Relaxed structures from a DFT study of an adatom of Zr on free-standing monolayer h-BN

They can include metastable forms and reference structures, such as a clean host or a free molecule. Learned potentials proposed many of the starting structures, and made any amorphous part.

A slab (B81N81Zr, charge +1, net moment 1 μB), relaxed in r2SCAN+rVV10:
163
Lattice="22.4948 0 0 -11.2474 19.4811 0 0 0 16" pbc="T T F"
B 7.502 0.001 6.95
B -1.249 6.501 6.95
N -1.249 7.937 6.937
N 1.251 7.937 6.949
B -2.5 8.661 6.935
B 0.002 8.661 6.934
N -4.999 10.101 6.937
N -2.499 10.101 6.922
N 0.001 10.101 6.923
N 2.501 10.101 6.939
B -6.249 10.822 6.94
B -3.75 10.823 6.923
B -1.249 10.824 6.916
B 1.251 10.823 6.926
B 3.751 10.822 6.946
N -6.249 12.265 6.931
N -3.749 12.266 6.913
N -1.249 12.266 6.908
N 1.251 12.266 6.919
N 3.75 12.265 6.94
B -7.497 12.984 6.94
B -4.998 12.986 6.918
B -2.499 12.987 6.908
B 0 12.987 6.911
B 2.5 12.986 6.928
N -7.498 14.429 6.935
N -4.999 14.43 6.914
N -2.499 14.431 6.907
N 0.001 14.431 6.912
N 2.5 14.43 6.928
B -8.745 15.144 6.949
B -6.246 15.149 6.922
B 3.748 15.149 6.94
B -3.748 15.151 6.911
B -1.249 15.152 6.911
B 1.249 15.151 6.922
N -8.746 16.592 6.944
N -6.248 16.595 6.924
N -3.749 16.596 6.918
N -1.249 16.596 6.921
N 1.25 16.596 6.931
N 3.749 16.595 6.945
B -7.492 17.313 6.933
B -4.995 17.316 6.926
B -2.498 17.317 6.925
B -0.001 17.317 6.932
B 2.496 17.316 6.944
N -9.986 18.753 6.938
N -7.495 18.76 6.947
N -4.997 18.76 6.943
N -2.499 18.76 6.941
N 0 18.76 6.948
B 2.516 -0.001 6.962
B 5.008 0.001 6.956
B 9.998 0.001 6.952
B 12.494 0.001 6.963
B 14.989 0.001 6.977
B 17.48 -0.001 6.982
N 2.5 1.443 7.013
N 5 1.444 6.977
N 7.499 1.444 6.967
N 9.998 1.444 6.968
N 12.497 1.444 6.98
N 14.996 1.444 6.997
N 17.496 1.443 7.029
B -1.25 2.2 6.991
B 3.76 2.169 6.999
B 6.254 2.167 6.978
B 8.75 2.166 6.973
B 11.246 2.166 6.979
B 13.742 2.167 6.993
B 16.236 2.169 7.016
N -1.249 3.62 6.955
N 1.251 3.608 7.019
N 3.751 3.608 7.008
N 6.25 3.609 6.99
N 8.749 3.608 6.985
N 11.247 3.608 6.99
N 13.746 3.609 7.003
N 16.245 3.608 7.022
N 18.746 3.608 7.026
B -2.506 4.344 6.978
B 0.007 4.344 6.975
B 2.509 4.336 7.003
B 5.006 4.333 6.995
B 7.502 4.331 6.988
B 9.998 4.331 6.989
B 12.494 4.331 6.996
B 14.99 4.333 7.008
B 17.487 4.336 7.013
N -2.501 5.775 6.964
N 0.002 5.775 6.961
N 2.501 5.773 6.982
N 5.001 5.773 6.99
N 7.499 5.773 6.99
N 9.998 5.773 6.992
N 12.497 5.773 6.996
N 14.996 5.773 6.999
N 17.495 5.773 6.99
B -3.754 6.5 6.969
B 1.255 6.5 6.964
B 3.755 6.497 6.979
B 6.252 6.495 6.986
B 8.75 6.494 6.989
B 11.247 6.494 6.992
B 13.744 6.495 6.992
B 16.242 6.497 6.986
N -3.75 7.937 6.951
N 3.751 7.937 6.966
N 6.25 7.937 6.979
N 8.749 7.937 6.987
N 11.247 7.937 6.988
N 13.746 7.937 6.982
N 16.245 7.937 6.969
B -5.002 8.661 6.952
B 2.503 8.661 6.95
B 5.002 8.659 6.968
B 7.5 8.657 6.981
B 9.998 8.657 6.986
B 12.496 8.657 6.981
B 14.994 8.659 6.969
N 5 10.101 6.96
N 7.499 10.101 6.978
N 9.998 10.1 6.984
N 12.497 10.101 6.975
N 14.996 10.101 6.957
B 6.25 10.82 6.967
B 8.749 10.819 6.982
B 11.248 10.819 6.98
B 13.746 10.82 6.962
N 6.249 12.265 6.965
N 8.749 12.264 6.985
N 11.248 12.264 6.981
N 13.747 12.265 6.956
B 4.999 12.984 6.952
B 7.498 12.981 6.976
B 9.998 12.98 6.989
B 12.498 12.981 6.968
N 4.999 14.429 6.952
N 7.499 14.429 6.981
N 9.998 14.429 7.002
N 12.497 14.429 6.969
B 6.246 15.144 6.966
B 8.747 15.14 7
B 11.249 15.14 6.993
N 6.248 16.592 6.965
N 8.749 16.595 7.018
N 11.248 16.595 7.009
B -9.988 17.303 6.959
B 4.993 17.313 6.956
B 7.489 17.303 6.977
B 9.998 17.29 7.048
N 2.499 18.76 6.962
N 4.996 18.76 6.971
N 7.487 18.753 6.957
B -11.216 19.463 6.988
B 8.717 19.464 6.992
N -0.008 1.438 7.083
N 20.004 1.438 7.078
B 1.273 2.177 7.05
B 18.724 2.178 7.057
N 9.998 18.769 7.082
Zr 21.243 0.722 9.093

A slab (B81N81Zr, charge +1, net moment 5 μB), relaxed in r2SCAN+rVV10:
163
Lattice="22.4948 0 0 -11.2474 19.4811 0 0 0 16" pbc="T T F"
B 5.003 0 6.91
B 7.5 0 6.917
B 9.998 0 6.92
B 12.496 0 6.918
B 14.993 0 6.913
N 2.503 1.443 6.928
N 5.001 1.443 6.92
N 7.5 1.443 6.923
N 9.998 1.443 6.926
N 12.496 1.443 6.925
N 14.994 1.443 6.922
N 17.493 1.443 6.93
B 1.26 2.171 6.946
B 3.752 2.165 6.928
B 6.25 2.165 6.925
B 8.749 2.165 6.928
B 11.247 2.165 6.929
B 13.746 2.165 6.927
B 16.244 2.165 6.93
B 18.735 2.171 6.947
N -1.25 3.626 6.891
N 1.251 3.611 6.929
N 3.751 3.608 6.933
N 6.25 3.608 6.932
N 8.749 3.608 6.934
N 11.247 3.608 6.934
N 13.746 3.608 6.934
N 16.245 3.609 6.935
N 18.745 3.611 6.93
B -2.501 4.338 6.906
B 0.001 4.338 6.905
B 2.502 4.332 6.928
B 5 4.33 6.933
B 7.499 4.33 6.935
B 9.998 4.33 6.936
B 12.497 4.33 6.936
B 14.996 4.33 6.935
B 17.494 4.332 6.93
N -2.501 5.779 6.901
N 0.002 5.779 6.901
N 2.501 5.774 6.921
N 5 5.773 6.932
N 7.499 5.773 6.937
N 9.998 5.772 6.939
N 12.497 5.773 6.938
N 14.996 5.773 6.934
N 17.495 5.774 6.922
B -3.75 6.498 6.912
B -1.249 6.498 6.9
B 1.251 6.497 6.911
B 3.75 6.495 6.926
B 6.249 6.494 6.935
B 8.748 6.494 6.939
B 11.248 6.494 6.939
B 13.747 6.494 6.936
B 16.246 6.495 6.927
N -3.75 7.94 6.912
N -1.249 7.941 6.903
N 1.251 7.94 6.912
N 3.75 7.938 6.924
N 6.249 7.937 6.934
N 8.748 7.937 6.939
N 11.248 7.937 6.939
N 13.747 7.937 6.934
N 16.246 7.938 6.925
B -4.999 8.66 6.918
B -2.5 8.66 6.908
B 0.001 8.661 6.908
B 2.5 8.66 6.918
B 4.999 8.659 6.928
B 7.499 8.658 6.936
B 9.998 8.658 6.939
B 12.497 8.658 6.936
B 14.996 8.659 6.929
N -4.999 10.102 6.917
N -2.499 10.103 6.91
N 0 10.103 6.91
N 2.5 10.102 6.917
N 4.999 10.101 6.926
N 7.499 10.101 6.934
N 9.998 10.101 6.938
N 12.497 10.101 6.934
N 14.997 10.101 6.926
B -6.248 10.823 6.92
B -3.749 10.824 6.913
B -1.249 10.824 6.91
B 1.25 10.824 6.913
B 3.749 10.823 6.92
B 6.249 10.822 6.929
B 8.748 10.822 6.935
B 11.248 10.823 6.935
B 13.747 10.823 6.928
N -6.248 12.265 6.916
N -3.749 12.266 6.912
N -1.249 12.267 6.91
N 1.25 12.266 6.912
N 3.749 12.265 6.917
N 6.248 12.265 6.924
N 8.748 12.265 6.933
N 11.248 12.265 6.932
N 13.748 12.265 6.923
B -7.497 12.986 6.917
B -4.998 12.987 6.912
B -2.499 12.988 6.91
B 0 12.988 6.911
B 2.499 12.987 6.913
B 4.998 12.986 6.918
B 7.498 12.986 6.926
B 9.998 12.987 6.933
B 12.498 12.986 6.926
N -7.496 14.428 6.91
N -4.997 14.43 6.908
N -2.499 14.43 6.91
N 0 14.43 6.91
N 2.498 14.43 6.91
N 4.997 14.428 6.912
N 7.497 14.429 6.921
N 9.998 14.429 6.933
N 12.499 14.429 6.92
B -8.745 15.149 6.91
B 6.246 15.149 6.912
B 8.747 15.149 6.929
B 11.249 15.149 6.928
B -6.247 15.151 6.906
B -3.748 15.152 6.909
B -1.249 15.152 6.91
B 1.249 15.152 6.91
B 3.748 15.151 6.908
N -8.743 16.591 6.899
N -6.245 16.593 6.901
N -3.747 16.594 6.908
N -1.249 16.595 6.912
N 1.249 16.594 6.91
N 3.746 16.593 6.904
N 6.244 16.591 6.901
N 8.746 16.593 6.929
N 11.25 16.593 6.928
B -9.991 17.311 6.903
B -7.494 17.315 6.898
B -4.997 17.316 6.906
B -2.499 17.316 6.912
B 0 17.316 6.913
B 2.498 17.316 6.908
B 4.995 17.314 6.901
B 7.492 17.311 6.905
B 9.998 17.305 6.946
N -9.982 18.751 6.889
N -7.492 18.758 6.899
N -4.996 18.759 6.91
N -2.498 18.759 6.916
N -0.001 18.759 6.917
N 2.497 18.759 6.912
N 4.993 18.758 6.902
N 7.483 18.751 6.891
B -8.739 19.478 6.903
B 6.241 19.478 6.906
N 0.002 1.444 6.959
N 19.993 1.444 6.959
B -1.25 2.188 6.956
N 9.998 18.757 6.959
B -11.227 19.47 6.955
B 8.728 19.47 6.957
Zr 21.249 0.721 9.111

A slab (B81N81Zr, charge +2, net moment 2 μB), relaxed in HSE06:
163
Lattice="22.4557 0 0 -11.2278 19.4472 0 0 0 16" pbc="T T F"
B 7.489 0.004 6.93
B 9.977 0.004 6.93
N 7.486 1.442 6.936
N 9.98 1.442 6.937
B 6.244 2.165 6.947
B 8.733 2.164 6.935
B 11.222 2.165 6.948
N 6.239 3.603 6.947
N 8.733 3.602 6.94
N 11.226 3.603 6.948
B 7.488 4.323 6.942
B 9.978 4.323 6.942
N -2.495 5.758 6.93
N 0.002 5.761 6.94
N 2.498 5.762 6.946
N 4.992 5.763 6.946
N 7.486 5.762 6.945
N 9.98 5.762 6.945
N 12.474 5.762 6.946
N 14.968 5.762 6.947
N 17.464 5.761 6.941
B -3.745 6.486 6.925
B -1.245 6.486 6.924
B 1.253 6.486 6.935
B 3.748 6.484 6.941
B 6.241 6.481 6.945
B 8.733 6.48 6.947
B 11.225 6.481 6.945
B 13.718 6.484 6.942
B 16.213 6.486 6.935
N -3.743 7.92 6.912
N -1.247 7.92 6.912
N 1.249 7.922 6.923
N 3.744 7.922 6.936
N 6.239 7.922 6.949
N 11.227 7.922 6.95
N 13.722 7.922 6.937
N 16.217 7.922 6.923
B -4.992 8.644 6.912
B -2.495 8.644 6.905
B 0.002 8.644 6.911
B 2.497 8.642 6.926
B 4.992 8.639 6.944
B 12.474 8.639 6.944
B 14.968 8.642 6.927
N -4.991 10.083 6.905
N -2.495 10.082 6.898
N 0.001 10.083 6.905
N 2.497 10.083 6.924
N 14.969 10.083 6.924
B -6.238 10.802 6.911
B -3.743 10.804 6.897
B -1.247 10.804 6.897
B 1.248 10.802 6.911
B 3.742 10.798 6.938
B 13.724 10.798 6.938
N -6.239 12.245 6.91
N -3.743 12.245 6.895
N -1.247 12.245 6.895
N 1.249 12.245 6.911
N 3.744 12.243 6.944
N 13.722 12.243 6.944
B -7.482 12.961 6.926
B -4.989 12.964 6.901
B -2.495 12.965 6.893
B -0.001 12.964 6.901
B 2.493 12.961 6.926
N -7.487 14.407 6.93
N -4.991 14.407 6.905
N -2.495 14.406 6.897
N 0.001 14.407 6.906
N 2.497 14.407 6.931
B -6.232 15.125 6.921
B -3.741 15.127 6.902
B -1.249 15.127 6.903
B 1.243 15.125 6.921
N -6.237 16.568 6.935
N -3.742 16.568 6.911
N -1.247 16.568 6.911
N 1.247 16.568 6.936
B -4.984 17.289 6.925
B -2.495 17.289 6.913
B -0.006 17.289 6.926
N -4.989 18.729 6.936
N -2.495 18.729 6.922
N -0.001 18.729 6.937
B 2.516 0.01 7.025
B 5.001 0.005 6.959
B 12.465 0.005 6.96
B 14.95 0.01 7.026
B 19.961 0.045 7.019
N 2.499 1.443 7.021
N 4.993 1.443 6.964
N 12.473 1.443 6.965
N 14.967 1.443 7.022
N 19.961 1.443 6.993
B -1.23 2.183 7.004
B 1.268 2.174 7.022
B 3.756 2.168 6.982
B 13.71 2.168 6.983
B 16.198 2.174 7.023
B 18.696 2.183 7.005
N -1.245 3.6 6.972
N 1.251 3.602 6.984
N 3.746 3.603 6.967
N 13.72 3.603 6.968
N 16.215 3.602 6.985
N 18.711 3.6 6.973
B -2.495 4.331 6.951
B 0.011 4.332 6.964
B 2.506 4.328 6.964
B 4.997 4.325 6.951
B 12.469 4.325 6.952
B 14.96 4.328 6.965
B 17.455 4.332 6.965
N 8.733 7.922 6.956
B 7.486 8.637 6.959
B 9.98 8.637 6.959
N 4.991 10.082 6.951
N 7.486 10.081 6.977
N 9.98 10.081 6.977
N 12.474 10.082 6.951
B 6.237 10.793 6.971
B 8.733 10.79 6.992
B 11.229 10.793 6.971
N 6.239 12.242 6.992
N 8.733 12.242 7.028
N 11.227 12.242 6.992
B 7.483 12.943 7.03
B 9.983 12.943 7.03
B 4.986 12.952 6.971
B 12.48 12.952 6.971
N 4.991 14.404 6.979
N 12.475 14.404 6.98
B -8.723 15.121 6.956
B 3.734 15.121 6.956
B 6.226 15.103 7.014
B 11.24 15.103 7.015
N -8.731 16.569 6.979
N 3.741 16.569 6.979
N 6.231 16.563 7.011
N 11.235 16.563 7.012
B -9.954 17.288 7.017
B -7.471 17.29 6.964
B 2.481 17.29 6.965
B 4.964 17.288 7.017
N -7.483 18.73 6.983
N 2.493 18.73 6.984
B 0.04 0.023 7.13
B 17.425 0.023 7.132
N 0.003 1.441 7.07
N 17.463 1.441 7.071
N 7.486 14.405 7.078
N 9.98 14.405 7.079
B 8.733 15.082 7.127
B 7.446 17.26 7.057
B 10.02 17.261 7.058
N -9.979 18.729 7.079
N 4.989 18.729 7.08
N 8.733 16.58 7.212
N 7.497 18.723 7.231
N 9.969 18.723 7.228
Zr 8.731 18.033 9.107

A slab (B81N81Zr, charge +1, net moment 3 μB), relaxed in HSE06:
163
Lattice="22.4557 0 0 -11.2278 19.4472 0 0 0 16" pbc="T T F"
B 4.998 0.002 6.925
B 7.489 0.002 6.905
B 9.98 0.001 6.901
B 12.472 0.002 6.912
B 14.963 0.002 6.937
N 4.991 1.442 6.938
N 7.486 1.442 6.91
N 9.98 1.442 6.905
N 12.475 1.442 6.919
B 6.243 2.164 6.923
B 8.734 2.163 6.907
B 11.226 2.163 6.911
B 13.718 2.164 6.935
N 6.239 3.602 6.926
N 8.733 3.602 6.908
N 11.228 3.602 6.913
N 13.722 3.602 6.938
B 4.997 4.325 6.939
B 7.488 4.324 6.913
B 9.98 4.323 6.908
B 12.472 4.324 6.922
N 0.002 5.765 6.948
N 2.497 5.763 6.948
N 4.992 5.763 6.929
N 7.486 5.763 6.911
N 9.98 5.763 6.907
N 12.475 5.763 6.919
N 14.969 5.763 6.939
B -3.748 6.489 6.945
B -1.247 6.489 6.937
B 1.253 6.489 6.94
B 3.748 6.486 6.931
B 6.241 6.484 6.915
B 8.734 6.483 6.906
B 11.227 6.483 6.91
B 13.72 6.484 6.923
B 16.213 6.486 6.939
N -3.744 7.924 6.928
N -1.247 7.923 6.924
N 1.249 7.924 6.925
N 3.744 7.923 6.919
N 6.239 7.923 6.91
N 8.733 7.923 6.905
N 11.228 7.923 6.908
N 13.722 7.923 6.916
N 16.217 7.923 6.925
B -4.993 8.646 6.921
B -2.496 8.646 6.919
B 0.001 8.646 6.918
B 2.498 8.646 6.917
B 4.993 8.644 6.911
B 7.487 8.643 6.906
B 9.98 8.642 6.906
B 12.474 8.643 6.91
B 14.968 8.644 6.916
N -4.991 10.084 6.911
N -2.495 10.084 6.909
N 0 10.084 6.909
N 2.496 10.084 6.909
N 4.991 10.083 6.907
N 7.486 10.083 6.907
N 9.98 10.083 6.909
N 12.475 10.083 6.91
N 14.97 10.083 6.911
B -6.239 10.804 6.908
B -3.743 10.805 6.906
B -1.247 10.805 6.904
B 1.248 10.805 6.905
B 3.744 10.804 6.906
B 6.239 10.802 6.907
B 8.733 10.8 6.911
B 11.228 10.8 6.912
B 13.722 10.802 6.91
N -6.238 12.244 6.905
N -3.743 12.244 6.899
N -1.247 12.244 6.897
N 1.248 12.244 6.9
N 3.743 12.244 6.904
N 6.238 12.244 6.911
N 8.733 12.243 6.922
N 11.228 12.243 6.923
N 13.722 12.244 6.913
B -7.485 12.961 6.908
B -4.99 12.964 6.899
B -2.495 12.965 6.895
B 0 12.965 6.896
B 2.495 12.964 6.9
B 4.99 12.961 6.908
B 7.485 12.959 6.921
B 9.98 12.958 6.932
B 12.476 12.959 6.922
N -7.485 14.404 6.911
N -4.991 14.405 6.897
N -2.495 14.406 6.892
N 0 14.406 6.894
N 2.496 14.405 6.9
N 4.99 14.404 6.913
N 7.486 14.404 6.936
N 12.475 14.404 6.935
B -8.73 15.118 6.925
B -6.236 15.123 6.902
B -3.742 15.125 6.893
B -1.247 15.126 6.892
B 1.247 15.125 6.897
B 3.741 15.123 6.906
B 6.235 15.118 6.927
N -8.732 16.564 6.93
N -6.238 16.566 6.904
N -3.743 16.567 6.895
N -1.247 16.567 6.893
N 1.248 16.567 6.9
N 3.743 16.566 6.911
N 6.237 16.564 6.935
B -7.479 17.283 6.918
B -4.987 17.286 6.901
B -2.494 17.287 6.895
B -0.001 17.287 6.897
B 2.492 17.286 6.908
B 4.985 17.283 6.925
N -7.482 18.727 6.931
N -4.989 18.728 6.909
N -2.495 18.728 6.899
N 0 18.728 6.902
N 2.494 18.728 6.918
N 4.987 18.727 6.942
B 2.511 -0.001 6.957
B 17.45 -0.001 6.967
N 2.496 1.441 7.001
N 14.969 1.442 6.951
N 17.465 1.441 7.013
B -1.248 2.195 7.016
B 1.27 2.174 7.048
B 3.753 2.166 6.967
B 16.208 2.166 6.98
N -1.247 3.614 6.965
N 1.249 3.601 7.008
N 3.744 3.602 6.966
N 16.216 3.602 6.979
N 18.712 3.602 7.016
B -2.502 4.336 6.974
B 0.007 4.336 6.97
B 2.505 4.328 6.973
B 14.964 4.325 6.951
B 17.456 4.328 6.982
N -2.497 5.765 6.951
N 17.464 5.763 6.956
N 9.98 14.404 6.958
B 8.732 15.114 6.962
B 11.229 15.114 6.961
N 8.733 16.565 6.998
N 11.228 16.565 6.996
B -9.972 17.274 6.955
B 7.477 17.274 6.96
B 9.98 17.261 7.041
N -9.97 18.721 6.951
N 7.475 18.721 6.958
B -11.198 19.43 7.009
B 8.703 19.43 7.013
N -0.007 1.436 7.105
N 19.968 1.436 7.11
B 18.691 2.174 7.056
N 9.98 18.735 7.101
Zr 21.212 0.715 9.108

A slab (B81N81Zr, net moment 4 μB), relaxed in HSE06:
163
Lattice="22.4557 0 0 -11.2278 19.4472 0 0 0 16" pbc="T T F"
B 4.995 0 6.898
B 7.487 0 6.888
B 9.981 0 6.886
B 12.474 0 6.889
B 14.966 0 6.898
N 2.498 1.44 6.948
N 4.992 1.441 6.909
N 7.486 1.441 6.896
N 9.981 1.441 6.894
N 12.475 1.441 6.897
N 14.969 1.441 6.909
N 17.463 1.44 6.947
B 3.747 2.162 6.93
B 6.24 2.161 6.906
B 8.734 2.161 6.898
B 11.228 2.161 6.899
B 13.721 2.161 6.906
B 16.214 2.162 6.929
N -1.247 3.618 6.917
N 1.249 3.604 6.948
N 3.744 3.602 6.93
N 6.239 3.602 6.912
N 8.733 3.602 6.905
N 11.228 3.602 6.905
N 13.722 3.602 6.911
N 16.217 3.602 6.929
N 18.712 3.604 6.947
B -2.496 4.331 6.92
B 0.002 4.331 6.921
B 2.498 4.324 6.93
B 4.992 4.322 6.918
B 7.486 4.322 6.909
B 9.981 4.322 6.906
B 12.475 4.322 6.909
B 14.969 4.322 6.918
B 17.463 4.324 6.929
N -2.496 5.768 6.898
N 0.002 5.768 6.898
N 2.496 5.764 6.91
N 4.991 5.763 6.912
N 7.486 5.762 6.91
N 9.981 5.762 6.909
N 12.475 5.762 6.91
N 14.97 5.763 6.911
N 17.465 5.764 6.909
B -3.744 6.486 6.899
B -1.247 6.487 6.891
B 1.25 6.486 6.899
B 3.744 6.484 6.907
B 6.239 6.483 6.909
B 8.733 6.482 6.91
B 11.228 6.482 6.91
B 13.722 6.483 6.909
B 16.217 6.484 6.906
N -3.743 7.925 6.887
N -1.247 7.926 6.88
N 1.249 7.925 6.888
N 3.743 7.924 6.897
N 6.238 7.923 6.905
N 8.733 7.923 6.909
N 11.228 7.923 6.909
N 13.723 7.923 6.904
N 16.218 7.924 6.897
B -4.991 8.645 6.889
B -2.495 8.645 6.88
B 0.001 8.645 6.881
B 2.496 8.645 6.89
B 4.991 8.643 6.899
B 7.486 8.643 6.907
B 9.981 8.643 6.91
B 12.475 8.643 6.906
B 14.97 8.643 6.898
N -4.99 10.084 6.882
N -2.495 10.085 6.874
N 0 10.085 6.875
N 2.496 10.084 6.883
N 4.991 10.084 6.894
N 7.486 10.083 6.905
N 9.981 10.083 6.91
N 12.475 10.083 6.904
N 14.97 10.084 6.893
B -6.238 10.804 6.886
B -3.743 10.804 6.876
B -1.247 10.805 6.872
B 1.248 10.804 6.877
B 3.743 10.804 6.887
B 6.238 10.803 6.899
B 8.733 10.803 6.909
B 11.228 10.803 6.909
B 13.723 10.803 6.898
N -6.237 12.244 6.882
N -3.742 12.245 6.872
N -1.247 12.245 6.869
N 1.248 12.245 6.873
N 3.742 12.244 6.883
N 6.238 12.244 6.897
N 8.733 12.244 6.912
N 11.228 12.244 6.911
N 13.723 12.244 6.896
B -7.484 12.963 6.888
B -4.99 12.964 6.876
B -2.495 12.965 6.87
B 0 12.965 6.87
B 2.495 12.964 6.877
B 4.99 12.963 6.889
B 7.485 12.963 6.906
B 9.981 12.963 6.918
B 12.476 12.963 6.906
N -7.483 14.403 6.886
N -4.989 14.405 6.873
N -2.495 14.405 6.869
N 0 14.405 6.869
N 2.494 14.405 6.875
N 4.989 14.403 6.887
N 7.485 14.404 6.909
N 9.981 14.404 6.929
N 12.476 14.404 6.909
B -8.73 15.122 6.898
B -6.236 15.124 6.879
B -3.742 15.125 6.872
B -1.247 15.125 6.87
B 1.247 15.125 6.872
B 3.741 15.124 6.88
B 6.236 15.122 6.898
B 8.732 15.122 6.93
B 11.229 15.122 6.929
N -8.728 16.562 6.897
N -6.235 16.565 6.879
N -3.741 16.566 6.874
N -1.247 16.566 6.873
N 1.247 16.566 6.874
N 3.74 16.565 6.88
N 6.234 16.562 6.897
N 8.731 16.564 6.947
N 11.23 16.564 6.947
B -9.973 17.28 6.92
B -7.481 17.284 6.889
B -4.988 17.286 6.879
B -2.494 17.286 6.876
B 0 17.286 6.876
B 2.493 17.286 6.88
B 4.987 17.284 6.89
B 7.478 17.28 6.92
N -9.965 18.718 6.916
N -7.479 18.725 6.897
N -4.987 18.726 6.886
N -2.494 18.727 6.882
N 0 18.727 6.882
N 2.493 18.727 6.887
N 4.985 18.725 6.897
N 7.471 18.718 6.916
B -8.724 19.444 6.92
B 6.229 19.444 6.92
N 0.001 1.441 7.022
N 19.961 1.441 7.021
B -1.247 2.186 7
B 1.26 2.168 6.983
B 18.701 2.168 6.982
B 9.981 17.272 6.982
N 9.981 18.726 7.022
B -11.206 19.435 6.999
B 8.712 19.435 6.999
Zr 21.209 0.719 9.131

A slab (B81N81Zr, charge -1, net moment 1 μB), relaxed in r2SCAN+rVV10:
163
Lattice="22.4948 0 0 -11.2474 19.4811 0 0 0 16" pbc="T T F"
B 5 -0.001 6.887
B 7.499 -0.001 6.875
B 9.998 -0.001 6.878
B 12.497 -0.001 6.898
N 2.505 1.442 6.948
N 5.002 1.443 6.9
N 7.5 1.443 6.884
N 9.999 1.443 6.886
N 12.497 1.442 6.908
B 3.747 2.162 6.928
B 6.248 2.164 6.896
B 8.749 2.164 6.888
B 11.25 2.163 6.899
B 13.752 2.162 6.933
N -1.249 3.631 6.921
N 1.252 3.613 6.95
N 3.751 3.609 6.928
N 6.25 3.608 6.903
N 8.749 3.608 6.894
N 11.249 3.607 6.903
N 13.748 3.607 6.931
B -2.497 4.334 6.934
B -0.001 4.334 6.924
B 2.496 4.328 6.931
B 4.997 4.328 6.913
B 7.498 4.328 6.899
B 9.999 4.328 6.899
B 12.501 4.327 6.914
B 15.002 4.326 6.941
N -2.5 5.781 6.899
N 0.002 5.781 6.895
N 2.501 5.775 6.906
N 5 5.773 6.905
N 7.499 5.773 6.899
N 9.999 5.772 6.9
N 12.498 5.772 6.908
N 14.998 5.772 6.919
N 17.496 5.774 6.918
B -3.748 6.495 6.902
B -1.249 6.496 6.889
B 1.25 6.495 6.896
B 3.748 6.493 6.901
B 6.248 6.494 6.901
B 8.749 6.494 6.9
B 11.249 6.493 6.902
B 13.75 6.492 6.908
B 16.249 6.492 6.911
N -3.75 7.941 6.883
N -1.249 7.942 6.875
N 1.251 7.941 6.882
N 3.75 7.939 6.89
N 6.249 7.938 6.896
N 8.749 7.937 6.899
N 11.248 7.937 6.899
N 13.748 7.937 6.897
N 16.247 7.938 6.893
B -4.998 8.659 6.883
B -2.499 8.659 6.875
B 0 8.659 6.875
B 2.499 8.659 6.884
B 4.999 8.659 6.892
B 7.499 8.66 6.899
B 9.999 8.66 6.901
B 12.498 8.659 6.897
B 14.998 8.658 6.891
N -4.999 10.103 6.872
N -2.5 10.104 6.866
N 0 10.104 6.867
N 2.499 10.103 6.876
N 4.999 10.102 6.889
N 7.499 10.102 6.902
N 9.998 10.102 6.905
N 12.498 10.102 6.894
N 14.997 10.102 6.882
B -6.248 10.823 6.874
B -3.749 10.823 6.866
B -1.25 10.823 6.864
B 1.249 10.823 6.87
B 3.749 10.823 6.883
B 6.249 10.825 6.9
B 8.748 10.827 6.911
B 11.248 10.826 6.904
B 13.747 10.824 6.888
N -6.247 12.265 6.868
N -3.749 12.266 6.859
N -1.25 12.266 6.858
N 1.248 12.266 6.866
N 3.747 12.265 6.882
N 6.248 12.266 6.907
N 8.748 12.267 6.926
N 11.248 12.267 6.912
N 13.748 12.266 6.886
B -7.498 12.988 6.876
B -4.998 12.987 6.862
B -2.5 12.987 6.857
B -0.001 12.987 6.861
B 2.498 12.987 6.874
B 4.998 12.988 6.899
B 7.498 12.993 6.93
B 9.998 12.994 6.934
B 12.497 12.991 6.903
N -7.495 14.428 6.873
N -4.997 14.429 6.858
N -2.499 14.43 6.855
N -0.002 14.429 6.86
N 2.495 14.428 6.876
N 4.994 14.427 6.907
N 12.499 14.43 6.909
B -8.746 15.152 6.891
B -6.248 15.152 6.864
B -3.749 15.152 6.856
B -1.25 15.151 6.858
B 1.248 15.151 6.87
B 3.747 15.151 6.896
B 6.245 15.153 6.943
B 11.248 15.158 6.949
N -8.74 16.589 6.889
N -6.244 16.592 6.864
N -3.747 16.594 6.858
N -1.251 16.594 6.861
N 1.246 16.593 6.874
N 3.741 16.59 6.906
B -9.992 17.316 6.927
B -7.496 17.316 6.879
B -4.998 17.316 6.864
B -2.499 17.316 6.863
B -0.001 17.316 6.871
B 2.497 17.315 6.896
B 4.994 17.314 6.947
N -9.977 18.748 6.919
N -7.49 18.757 6.886
N -4.995 18.758 6.872
N -2.498 18.759 6.869
N -0.002 18.758 6.879
N 2.494 18.757 6.907
B -8.744 19.477 6.92
B 3.748 19.477 6.945
N 0.006 1.447 7.024
N 14.996 1.442 6.96
B -1.259 2.185 7.036
B 1.251 2.165 6.996
B 16.255 2.159 7
N 16.248 3.607 6.969
N 18.747 3.611 6.975
B 17.501 4.326 6.957
N 7.497 14.43 6.956
N 9.998 14.432 6.962
B 8.747 15.162 6.995
N 6.237 16.586 6.964
N 11.251 16.594 6.968
B 7.485 17.322 7.048
N 4.986 18.754 6.965
B -11.234 19.462 7.041
N 17.496 1.441 7.061
N 20.002 1.45 7.096
B 18.752 2.164 7.065
N 8.746 16.595 7.056
B 10 17.322 7.058
N 7.462 18.738 7.122
N 10.007 18.762 7.092
B 6.247 19.467 7.051
B 8.716 19.461 7.384
Zr 21.249 0.721 9.145
